{"compound": "Pb2SnGe", "space_group": "P-4m2", "system": "-3% uniaxial strain along [110]", "method": "LAK", "D(E) averaged from about 0.2 eV below to about 0.2 eV above EF [states/eV per atom]": 0.201, "average band velocity magnitude at EF [10⁵ m/s]": 6.382, "E_strain [meV atom⁻¹]": 2.604, "uniaxial stress (tension positive) [GPa]": -0.779}
{"compound": "PbHgSc4", "space_group": "P-6m2", "method": "GGA-PBEsol", "D(E) averaged from about 0.2 eV below to about 0.2 eV above EF [states/eV per atom]": 1.401}
{"compound": "Mo4Ti", "space_group": "Fmmm", "method": "LAK", "D(E) averaged from about 0.2 eV below to about 0.2 eV above EF [states/eV per atom]": 0.753}
{"compound": "MoCo2", "space_group": "Fd-3m", "system": "+1.2% biaxial strain in the (001) plane", "method": "GGA-PBEsol", "D(E) averaged from about 0.2 eV below to about 0.2 eV above EF [states/eV per atom]": 1.653, "spin polarization around the Fermi energy [%]": -23.83, "highest spin magnetic moment among all atomic sites [Bohr magnetons]": 0.652, "mean in-plane normal stress in the tension-positive convention [GPa]": 5.194}
{"compound": "MoW", "space_group": "Cmmm", "system": "-4.5% biaxial strain in the (001) plane, other dimensions held", "method": "GGA-PBE", "D(E) averaged from about 0.2 eV below to about 0.2 eV above EF [states/eV per atom]": 0.536, "average band velocity magnitude at EF [10⁵ m/s]": 8.300, "E_strain [meV atom⁻¹]": 150.5, "mean in-plane normal stress in the tension-positive convention [GPa]": -37.71}
{"compound": "1T-platinum diselenide", "space_group": "P-3m1", "method": "PBE+D3(BJ)", "D(E) averaged from about 0.2 eV below to about 0.2 eV above EF [states/eV per atom]": 0.239, "average band velocity magnitude at EF [10⁵ m/s]": 4.747}
{"compound": "Hf2CoNi3Si4", "space_group": "C222", "system": "-0.75% biaxial strain in the (100) plane", "method": "GGA-PBE", "D(E) averaged from about 0.2 eV below to about 0.2 eV above EF [states/eV per atom]": 0.521, "spin polarization around the Fermi energy [%]": -0.07, "highest spin magnetic moment among all atomic sites [Bohr magnetons]": 0.574, "E_strain [meV atom⁻¹]": 1.659, "mean in-plane normal stress in the tension-positive convention [GPa]": -2.506}
{"compound": "TaIrCo2", "space_group": "P4/mmm", "system": "at 5 GPa", "method": "GGA-PBEsol", "D(E) averaged from about 0.2 eV below to about 0.2 eV above EF [states/eV per atom]": 0.794, "average band velocity magnitude at EF [10⁵ m/s]": 3.185}
{"compound": "Sb", "space_group": "Pm-3m", "method": "LDA", "remark": "doubtful", "D(E) averaged from about 0.2 eV below to about 0.2 eV above EF [states/eV per atom]": 0.482}
{"compound": "ZrCo2Si2", "space_group": "I4/mmm", "method": "RPBE", "D(E) averaged from about 0.2 eV below to about 0.2 eV above EF [states/eV per atom]": 0.531}
{"compound": "CdGeSb4P2", "space_group": "P-6m2", "system": "at 3 GPa", "method": "revPBE", "remark": "doubtful", "D(E) averaged from about 0.2 eV below to about 0.2 eV above EF [states/eV per atom]": 0.381}
{"compound": "TiHf2CN2", "space_group": "P3m1", "system": "+1% biaxial strain in the (11-20) plane, other dimensions held", "method": "GGA-PBE", "D(E) averaged from about 0.2 eV below to about 0.2 eV above EF [states/eV per atom]": 0.312, "E_strain [meV atom⁻¹]": 3.907, "mean in-plane normal stress in the tension-positive convention [GPa]": 5.733}
{"compound": "HfMoN2", "space_group": "P-6m2", "system": "at 9 GPa", "method": "GGA-PBE", "D(E) averaged from about 0.2 eV below to about 0.2 eV above EF [states/eV per atom]": 0.268, "average band velocity magnitude at EF [10⁵ m/s]": 2.417}
{"compound": "delta-SnAu", "system": "+1% uniaxial strain along [11-20]", "method": "WC", "D(E) averaged from about 0.2 eV below to about 0.2 eV above EF [states/eV per atom]": 0.326, "average band velocity magnitude at EF [10⁵ m/s]": 11.53}
{"compound": "η-Hf3N2", "space_group": "R-3m", "system": "+2% biaxial strain in the (0001) plane", "method": "r²SCAN", "D(E) averaged from about 0.2 eV below to about 0.2 eV above EF [states/eV per atom]": 0.247, "E_strain [meV atom⁻¹]": 15.04, "mean in-plane normal stress in the tension-positive convention [GPa]": 8.610}
{"compound": "Ti3IrSi4", "space_group": "Pm", "system": "+1% biaxial strain in the (001) plane, other dimensions held", "method": "GGA-PBE", "D(E) averaged from about 0.2 eV below to about 0.2 eV above EF [states/eV per atom]": 0.557, "E_strain [meV atom⁻¹]": 3.401, "mean in-plane normal stress in the tension-positive convention [GPa]": 3.616}
{"compound": "GaCoFeMn", "space_group": "F-43m", "method": "GGA-PBE", "D(E) averaged from about 0.2 eV below to about 0.2 eV above EF [states/eV per atom]": 0.971, "average band velocity magnitude at EF [10⁵ m/s]": 1.154, "spin polarization around the Fermi energy [%]": 89.46, "highest spin magnetic moment among all atomic sites [Bohr magnetons]": 2.430}
{"compound": "YHg", "space_group": "Pm-3m", "system": "-1% biaxial strain in the (001) plane", "method": "GGA-PBEsol", "D(E) averaged from about 0.2 eV below to about 0.2 eV above EF [states/eV per atom]": 1.166, "average band velocity magnitude at EF [10⁵ m/s]": 3.195, "E_strain [meV atom⁻¹]": 1.339, "mean in-plane normal stress in the tension-positive convention [GPa]": -0.786}
{"compound": "CrWN2", "space_group": "P-6m2", "system": "-1.5% biaxial strain in the (0001) plane, other dimensions held", "method": "LDA", "D(E) averaged from about 0.2 eV below to about 0.2 eV above EF [states/eV per atom]": 0.749, "average band velocity magnitude at EF [10⁵ m/s]": 3.629, "highest spin magnetic moment among all atomic sites [Bohr magnetons]": 0.000}
{"compound": "ZrCo2Si6", "space_group": "P-3m1", "system": "+2% biaxial strain in the (11-20) plane", "method": "revPBE", "D(E) averaged from about 0.2 eV below to about 0.2 eV above EF [states/eV per atom]": 0.309, "E_strain [meV atom⁻¹]": 9.255, "mean in-plane normal stress in the tension-positive convention [GPa]": 4.751}
{"compound": "NiCo2Si6", "space_group": "Immm", "method": "LDA", "D(E) averaged from about 0.2 eV below to about 0.2 eV above EF [states/eV per atom]": 0.245}
{"compound": "ThSbTe", "space_group": "P4/nmm", "system": "+1.5% biaxial strain in the (001) plane", "method": "GGA-PBEsol", "D(E) averaged from about 0.2 eV below to about 0.2 eV above EF [states/eV per atom]": 0.468, "E_strain [meV atom⁻¹]": 5.843, "mean in-plane normal stress in the tension-positive convention [GPa]": 2.052}
{"compound": "A15 Ta3Ge", "method": "rev-vdW-DF2", "D(E) averaged from about 0.2 eV below to about 0.2 eV above EF [states/eV per atom]": 1.103}
{"compound": "Cu3AgTi2", "space_group": "P3m1", "method": "GGA-PBEsol", "D(E) averaged from about 0.2 eV below to about 0.2 eV above EF [states/eV per atom]": 0.822}